Calculated properties

| compound | symmetry | system | theory | remark | result |
|---|---|---|---|---|---|
| Zn2Hg2Cd2Se3S3 | No. 7 | superlattice with a 2 + 2 repeat | PET-OMat-S (machine-learned potential) | - | formation energy -0.49 eV/atom |
| NbTaCS | No. 44 | - | GGA-PBEsol | - | N(E) within ~0.4 eV of E_F 0.204 states/eV per atom |
| InGaSe2 | - | sheet, two layers, parallel, Se over In | HSE06 hybrid DFT | - | computed minimum direct band gap 1.851 eV |
| AlInO3 | No. 8 | - | optB86b-vdW | doubtful | directionally averaged hole effective mass (harmonic mean) 3.382 m_0 |
| Na2AuAs | Cmcm | - | GGA-PBE | - | V/N 23.2 A^3/atom |
| ZrSeTe | - | two-dimensional crystal | r2SCAN meta-GGA | doubtful | electron affinity (EA) 5.19 eV |
| AlGaIn2Sb2As2 | No. 115 | superlattice with a 4 + 4 repeat | PET-MAD-S 1.6 (machine-learned potential) | - | elastic tensor component C44 35.29 GPa; Poisson's ratio ν_H in the Hill approximation 0.278; empirically estimated Vickers hardness 4.137 GPa; longitudinal sound speed in the polycrystalline material 4.135 km/s; v_t (polycrystal) 2.292 km/s; Debye temperature from elastic constants 248.4 K |
| PtSSe | - | two-dimensional crystal, 180°-twisted bilayer, Se-on-S stacking | PBE+D3(BJ) | doubtful | electron affinity (EA) 5.40 eV |
| SbNbC2 | No. 186 | - | GGA-PBE | doubtful: it includes the strain energy of another functional's geometry | formation energy 0.65 eV/atom |
| Zn2AuAgCo4 | No. 10 | superlattice with a 1 + 1 repeat | DFT-LDA | - | V/N 12.3 A^3/atom |
| FeMnNi2 | No. 187 | superlattice with a 1 + 1 repeat | PW91 | - | formation energy 0.05 eV/atom |
| Cd2AsBr | - | two-dimensional crystal, bilayer, 0° twist, Cd atop Cd | HSE06 hybrid DFT | - | computed energy band gap 0.26 eV |
| tungsten disulfide | - | two-dimensional crystal, 180°-twisted bilayer, S-on-W stacking | PBE+D3(BJ) | - | ionisation energy 5.28 eV |
| indium monotelluride | - | two-dimensional crystal, bilayer, 180° twist, Te above a hollow site | PBE+D3(BJ) | - | electron affinity (EA) 4.03 eV |
| Ni2RuPdGe2Si2 | No. 6 | superlattice with a 2 + 2 repeat | DFT-LDA | - | N(E) within ~0.4 eV of E_F 0.271 states/eV per atom |
| WMoO6 | No. 225 | superlattice with a 1 + 1 repeat | PET-OMAD-S (machine-learned potential) | - | Hill shear modulus 118.5 GPa; Young's modulus (Voigt–Reuss–Hill average) 302.2 GPa; Poisson's ratio ν_H in the Hill approximation 0.275; longitudinal sound speed in the polycrystalline material 8.190 km/s; v_t (polycrystal) 4.564 km/s; Debye temperature from elastic constants 632.2 K |
| PtTe | - | two-dimensional crystal, bilayer, one layer rotated by 180°, Te directly above Te | WC | - | N(E) within ~0.2 eV of E_F 0.472 states/eV per atom |
| PbCdCs2Br6 | No. 123 | superlattice with a 2 + 2 repeat | MS2 | doubtful: it includes the strain energy of another functional's geometry | formation energy -1.39 eV/atom |
| ZnBiHf | No. 59 | superlattice with a 2 + 2 repeat | r2SCAN meta-GGA | - | V/N 24.6 A^3/atom |
| Al4SbAs3 | No. 156 | - | GGA-PBEsol | - | formation energy -0.32 eV/atom |
| Al2Fe4WV | No. 123 | superlattice with a 1 + 1 repeat | r2SCAN meta-GGA | - | net spin moment 0.11 μB/atom |
| GeGaSbTe4 | - | two-dimensional crystal, 180°-twisted bilayer, Te-on-Ga stacking | DFT-LDA | doubtful | work function 5.10 eV |
| Li2MgAg | P4/mmm | 1 + 1 superlattice | r2SCAN meta-GGA | - | N(E) within ~0.4 eV of E_F 0.323 states/eV per atom; Hill shear modulus 14.12 GPa; Young's modulus (Voigt–Reuss–Hill average) 37.32 GPa; Poisson's ratio ν_H in the Hill approximation 0.322 |
| TiTaN2 | P-6m2 | - | GGA-PBE | - | density 10.44 g/cm^3; nearest-neighbor distance averaged over all atoms 2.170 Å; lattice parameter a 2.965 Å; c lattice constant 5.369 Å; mean nearest-neighbour (NN) distance of titanium for a coordination number of 6 2.165 Å |
| tin diselenide | - | two-dimensional crystal | PBE+D3(BJ) | - | formation energy -0.28 eV/atom |
| molybdenum ditelluride | - | two-dimensional crystal | DFT-LDA | - | formation energy -0.26 eV/atom |
| SiGeS4 | Pbcm | 2 + 2 superlattice | MACE-MPA-0+D3(BJ) (machine-learned potential) | - | Hill shear modulus 7.45 GPa; Young's modulus (Voigt–Reuss–Hill average) 19.95 GPa; Poisson's ratio ν_H in the Hill approximation 0.339 |
| H2Cd2O2BrCl | P3m1 | 1 + 1 superlattice | HSE06@PBE | - | computed energy band gap 2.82 eV |
| GaAlSc2N4 | No. 156 | superlattice with a 3 + 3 repeat | GGA-PBEsol | - | formation energy -1.34 eV/atom |
| Ni2SeS | P-3m1 | 2 + 2 superlattice | GGA-PBE | - | V/N 14.5 A^3/atom |
| IrCo3 | No. 194 | - | GGA-PBEsol | doubtful: it includes the strain energy of another functional's geometry | formation energy 0.03 eV/atom |
| GaAlPt2Hf4 | No. 47 | superlattice with a 1 + 1 repeat | r2SCAN meta-GGA | - | mean nearest-neighbour (NN) distance of aluminum for a coordination number of 12 2.951 Å |